InScS2 in R-3m, rhombohedral / r2SCAN meta-GGA / formation energy per atom: -1.50 eV atom⁻¹
CoZn4S5 in I-4, tetragonal / HSE06 hybrid DFT / calculated direct gap E_g^dir: 3.48 eV
AgGaSnSiP4 in I-4, (100) surface / r2SCAN meta-GGA / γ_surf: 0.79 J/m^2
η-Zn2Mg in P63/mmc, hexagonal / r2SCAN meta-GGA / calculated density: 5.36 g/cc / ΔE vs. competing phases: -21 meV/atom / cohesive energy per atom: 1.72 eV atom⁻¹ / density of states at the Fermi energy: 0.21 per eV per atom; vs experiment: Zn2Mg (η', distorted Ni2In (B8_2) type, P21/m): density 4.34 g/cm³ (density from lattice constants, precipitate in Al-Zn-Mg alloy, electron diffraction)
TaOBr3 in P42/m, tetragonal / a fit to the RPA's screening (on r2SCAN's bands) / screening parameter μ: 1.12 Å⁻¹
GaSc4Ge3O4 in P3m1, trigonal, (11-22) surface plane / r2SCAN meta-GGA (remark: perhaps lowered by a distortion) / γ_surf: 0.91 J/m^2
ZnSc2N in P4/nmm, tetragonal / r2SCAN meta-GGA / total magnetic moment per atom: 0.27 μ_B/atom
SnCoZr in P-62m, hexagonal / r2SCAN meta-GGA / total magnetic moment per atom: 0.00 μ_B/atom
SnZn2SeSCl4 in Pcca, orthorhombic / r2SCAN+rVV10 / mean atomic volume: 25.2 Å^3/atom
CaGeB2O6 in R-3, rhombohedral, temperature: 300 / HSE06 hybrid DFT / largest principal value of the lattice thermal conductivity tensor at 300 K (HSE06, phonon BTE): 15.07 W m-1 K-1 / average isotopically pure lattice thermal conductivity at 300 K (BTE, HSE06): 13.12 W m-1 K-1 / four-phonon scattering fraction for heat-carrying phonons at 300 K (BTE, HSE06): 3.4 % / mean free path above which phonons carry half of the heat at 300 K (Boltzmann transport, HSE06): 47.4 nm / κ_ph(300 K) along a from HSE06 Boltzmann transport calculations: 15.07 W m-1 K-1 / HSE06-BTE κ_l ∥ b at 300 K: 15.07 W m-1 K-1
AuZnSCl in Pmc21, orthorhombic / HSEsol (remark: without LO-TO splitting) / highest optical phonon frequency at Γ: 396 cm-1
HgCu2SiTe3S in Cm, monoclinic / Boltzmann equation in r2SCAN+rVV10 / Wigner coherence term as a fraction of the total lattice thermal conductivity at 300 K (r2SCAN, Boltzmann transport): 5.97 % / ratio of κ_L in the most conductive direction to that in the least conductive at 300 K (Boltzmann transport, r²SCAN): 1.48 / minimum over directions of the lattice thermal conductivity κ_l at 300 K from r2SCAN Boltzmann transport: 1.00 W m-1 K-1 / average phonon linewidth-to-frequency ratio at 300 K from the Boltzmann transport equation with r2SCAN: 3.63 % / κ_l,avg (300 K, phonon BTE, r2SCAN): 1.28 W m-1 K-1
WMoTe2S2 in Pmc21 / r2SCAN+rVV10 / mean atomic volume: 21.4 Å^3/atom
KSiAsTe in Pca21, orthorhombic / r2SCAN, of the electrons alone, at long wavelengths / linear birefringence: 0.261 / n: 2.492
AlInZn4MgO8 in P21/c, monoclinic / r2SCAN meta-GGA / conduction-band density of states effective mass: 0.31 mₑ / valence-band DOS effective mass: 4.00 mₑ / minimum energy separation to the next conduction band for states near the CBM: 0.76 eV / smallest principal value of the conduction-band effective mass tensor: 0.27 mₑ / electron effective mass in the heaviest direction: 0.49 mₑ / energy separation between the CBM and the opposite-spin conduction band edge: 0.00 eV
Sr2Si5N8 in Cc / r2SCAN meta-GGA / calculated density: 3.80 g/cc / ΔE vs. competing phases: 10 meV/atom / cohesive energy per atom: 5.73 eV atom⁻¹